Computed values

r2SCAN+rVV10 run on CsRb2AuO2 [Pnma], gold-197 Mössbauer spectra finished: quadrupole splitting ΔEQ of Au = -6.19 mm/s, Au-site Vzz = -58.4 ×10²¹ V/m², EFG asymmetry parameter η at the Au site = 0.00
DFT-HSE06 run on a-As14S67Sb10Si9 (remark: a learned potential made the glass; the network and its density may be an artifact of the potential) finished: calculated Eg (without band tails) = 2.862 eV
r2SCAN+SOC run on Y2CoNi2 [Immm] finished: MAE per unit volume = 0.057 MJ/m³, MCA energy = 0.032 meV per magnetic atom
r2SCAN with HSE06 band edges run on SrGa2O4 [P2_1/c], Mn dopant on a Ga site, 4e position (0.22, 0.56, 0.37), grown under conditions most conducive to this defect (remark: further charges may be stable) finished: formation energy with the Fermi level at midgap = 0.85 eV
r2SCAN with HSE06 band edges run on ThNF [R-3m], F on the N site, in the growth environment that most promotes this defect (remark: further charges may be stable) finished: formation energy at the VBM for charge state +2 = -4.39 eV
r2SCAN+SOC run on YFe6Co6 [Immm] finished: m_orb(Y) for M ∥ b = -0.014 μB, μ_orb of Y (spins ∥ c) = -0.014 μB
DFT-r2SCAN run on Co2Ir [Immm], iridium-193 Mössbauer spectra finished: quadrupole splitting ΔEQ of Ir = -1.40 mm/s, Ir-site Vzz = -8.78 ×10²¹ V/m², EFG asymmetry parameter η at the Ir site = 0.47
r2SCAN+U shifted to the HSE06 gap run on LiMn2F7 [C2/c] finished: principal refractive index at 589 nm (39° from a) = 1.62, principal index of refraction at λ = 589 nm with vibration direction 42° from c = 1.69
r2SCAN+SOC run on Sr2ZnHfS5 [Cmc2_1] finished: Seebeck coefficient α at 600 K without doping = -519 uV/K
DFT-r2SCAN run on Yb3Si5 on Ga2AsSb(110) finished: interfacial energy = 0.04 J m-2
r2SCAN+rVV10 run on Sr2AlSbTe5 [Cmc2_1] finished: Sb a-axis RMS displacement at 298 K = 0.107 Å, rms displacement of Sb along the b axis at 298 K = 0.117 Å, square root of the c-axis mean-square displacement (MSD) of Sb at 298 K = 0.122 Å, Te a-axis RMS displacement at 298 K = 0.107 Å, rms displacement of Te along the b axis at 298 K = 0.119 Å, square root of the c-axis mean-square displacement (MSD) of Te at 298 K = 0.116 Å
DFT-r2SCAN run on 6H-perovskite NaBa3Ir2O9, iridium-193 Mössbauer spectra finished: quadrupole splitting ΔEQ of Ir = -2.27 mm/s, Ir-site Vzz = -14.7 ×10²¹ V/m², EFG asymmetry parameter η at the Ir site = 0.00
DFT-r2SCAN run on Ba2Ir2Sn [C2/c], iridium-193 Mössbauer spectra finished: quadrupole splitting ΔEQ of Ir = 1.53 mm/s, Ir-site Vzz = 9.58 ×10²¹ V/m², EFG asymmetry parameter η at the Ir site = 0.45
r2SCAN+rVV10 run on Ba7AuBi2O2 [I4/mmm], gold-197 Mössbauer spectra finished: quadrupole splitting ΔEQ of Au = 0.26 mm/s, Au-site Vzz = 2.31 ×10²¹ V/m², EFG asymmetry parameter η at the Au site = 0.59
HSE06+SOC run on ordered Ca2Ge0.5Si0.5 [R-3m], valence-band holes finished: Seebeck coefficient S at T = 900 K and doping concentration 1e+18 cm⁻³ = -354 uV/K, Seebeck coefficient S at T = 900 K and doping concentration 1e+19 cm⁻³ = 501 uV/K, Seebeck coefficient S at T = 900 K and doping concentration 1e+20 cm⁻³ = 524 uV/K, Seebeck coefficient S at T = 900 K and doping concentration 1e+21 cm⁻³ = 328 uV/K
r2SCAN+rVV10 run on AgHg2O2(NO3) [Pnma] finished: Hg-site Vzz = -56.7 ×10²¹ V/m², EFG asymmetry parameter η at the Hg site = 0.12, size of the Hg NMR quadrupolar coupling CQ = 530 MHz, maximum mercury nuclear quadrupole resonance (NQR) frequency = 266 MHz
r2SCAN+U run on MnInGaO4 [Imma] finished: Mn root mean square displacement (1D RMSD) at 298 K = 0.078 Å, In root mean square displacement (1D RMSD) at 298 K = 0.066 Å, Ga root mean square displacement (1D RMSD) at 298 K = 0.064 Å, O root mean square displacement (1D RMSD) at 298 K = 0.075 Å
DFT-r2SCAN run on VTe2 [C2/m] finished: Curie temp. = 287 K
r2SCAN+SOC run on Rb2MnI2Cl4 [I4/mmm] finished: μ_orb of I (spins ∥ c) = 0.017 μB, mL(Mn) with spins along the a direction = 0.025 μB, mL(I) with spins along the a direction = 0.080 μB
r2SCAN+U run on KNiP3O9 [R3] finished: square root of the c-axis mean-square displacement (MSD) of O at 298 K = 0.095 Å, u_rms of O perpendicular to c at 298 K = 0.104 Å
r2SCAN with HSE06 band edges run on BaAlNbO5 [C2/c], Nb on the Al site, in the growth environment that most promotes this defect (remark: further charges may be stable) finished: formation energy with the Fermi level at midgap = -2.71 eV
r2SCAN with HSE06 band edges run on Ruddlesden-Popper Ba2SnO4, Gd dopant on a Ba site, in the growth environment that most promotes this defect finished: formation energy at the VBM for charge state +1 = -1.59 eV, formation energy at the VBM for charge state 0 = 2.57 eV, formation energy at the VBM for charge state -1 = 6.44 eV
DFT-r2SCAN run on Li4GdOsO6 [C2] finished: Os-site Vzz = -2.76 ×10²¹ V/m², EFG asymmetry parameter η at the Os site = 0.88
DFT-r2SCAN run on Li2In2GeS6 [Cc] finished: polaron-renormalised hole mass = 1.9 m_0